Simulation summary

## potassium vanadium chloride (KVCl₆) in No. 216, +2% strain applied along the [111] axis
RS-DDH results
theoretical band gap: 2.79 eV